First-principles data

Calculations on a C atom (in a molecule with no bond to the surface; bonded to 3 H and C; 0.5 Å below the adsorbate-free surface's top heavy atom) of intact adsorbed Hf(MeCp)2Me(OMe) on α-cristobalite SiO2(101) with 2.4 OSiMe3 and 2.4 OH per nm² (coverage 0.61 per nm²) with PBEsol ΔSCF on r2SCAN+rVV10 geometries (remark: its lab check passed, but had no case like this; one of several forms of this termination) yield a C 1s core ionization energy (relative to the vacuum level of the surface with no adsorbate, calibrated using one experimental peak) of 289.06 eV.